DFT results

When MnFe6Ga [P-6m2] is calculated with DFT (PBEsol) (remark: doubtful), the DOS near EF (about ±0.4 eV) is 1.026 states/eV per atom, the electron spin polarization in an energy window around EF is 1.63 % and the max. atomic spin moment ms is 2.502 μ_B.

We ran rVV10 on a V(Mg)⁰ center in BaMgSiS₄ [P2₁/m] (28 atoms/cell) and found that its calculated largest Eg near the Fermi energy is 2.147 eV and its calculated HOMO-LUMO gap is 2.147 eV.

When the (010) surface of CaTi2N3 [Immm] (4.1 Å film) is calculated with r2SCAN meta-GGA, the surface energy is 1.40 J/m2.

When a Pt(Ga) center in Ta₂GaC MAX phase (site fraction 1/8) is calculated with HSE06 hybrid DFT, the DOS near EF (about ±0.4 eV) is 0.288 states/eV per atom.

When a (001) slab of YGaF₆ (yttrium gallium fluoride) [Fm3̄m] (film 8.1 angstroms in thickness) is calculated with HISS, the calculated minimum direct energy gap is 8.630 eV.

We ran DFT-LDA on the (100) surface of CaPdPtGe2 [P4/nmm] (4.3 Å film) (remark: doubtful) and found that its DOS near EF (about ±0.2 eV) is 0.460 states/eV per atom.

We ran PET-OMat-S (machine-learned potential) on a V(B)⁰ center in PbGaBO₄ [Pnma] (28-atom host supercell, chemical potentials taken from the elemental phases) and found that its formation energy E_f is 10.23 eV.

When Co5Cu [P-6m2] is calculated with r2SCAN meta-GGA, the ΔEf is 0.04 eV atom⁻¹.

When a Nb(Mo) center in MoAgCl₆ (molybdenum silver chloride) [R3̄] (site fraction 1/4) is calculated with HSE06 hybrid DFT, the cell spin magnetic moment is 3 μ_B and the max. atomic spin moment ms is 0.879 μ_B.

When a Pt(Al)⁰ center (site 4 of 4) in intermetallic TiWPt₂Al₄ [Pmm2] (32 atoms/cell) is calculated with r2SCAN meta-GGA, the DOS near EF (about ±0.4 eV) is 0.582 states/eV per atom.

We ran PET-OMAD-S (machine-learned potential) on intermetallic Mg₂Y₃In [P4/mmm] and found that its ΔEf is -0.27 eV atom⁻¹.

When FrCdI₃ (francium cadmium iodide) [C2/m] is calculated with HSE03, the calculated bandgap energy is 3.64 eV.

We ran r2SCAN meta-GGA on intermetallic PtRh₃Ni₂Al₆ [I4mm] and found that its volume is 12.9 Å3/atom.

When Ru2Co3 [P3m1] is calculated with DFT-LDA, the DOS near EF (about ±0.4 eV) is 1.148 states/eV per atom, the electron spin polarization in an energy window around EF is -13.42 % and the max. atomic spin moment ms is 1.622 μ_B.

We ran r2SCAN+rVV10 on a (100) slab of LaVO₄ (lanthanum vanadium oxide) [P4/nbm] (film 8.6 angstroms in thickness) and found that its ionization potential is 7.26 eV.

When a Zn(Ga) center (site 2 of 8) in Ga₈PAs₇ [Cm] (site fraction 1/16) is calculated with WC, the calculated largest Eg near the Fermi energy is 0.559 eV and the calculated HOMO-LUMO gap is 0.000 eV.